DFT results

[rMS-RPBEl] CoMg4 (C2/c): magnetic moment = 0.2 μ_B/atom
[vdW-DF3-opt2] Zr2Zn3 (Cmcm), (001) surface, 8.4 Å film: theoretical band gap E_g = 0.0 eV
[EAM (force field)] (10-10) CuNi3Co3 surface (P63/m), 11.3 Å film: surface energy σ = 2.1 J m⁻²
[rVV10] SnHfSe4 (P-1) (remark: doubtful: it relaxed to a cell whose proportions differ from the given one's by over 8%): incompressibility = 34 GPa
[r2SCAN+SOC] ZrNb2N3 (R32): electronic DOS in a window of about ±0.4 eV centered on the Fermi energy = 0.331 states/eV per atom
[DFT (r2SCAN)] (1 1 0) V2HfO6 surface (C2/m), 6.5 Å film: valence band maximum below the vacuum level = 5.2 eV
[HISS] (1 0 1) Zr2N2O surface (I4/mmm), 7.5 Å film: theoretical band gap E_g = 4.0 eV
[DFT (PBEsol)] Cd3HgS2Te2 (P3m1): formation energy = -0.4 eV/atom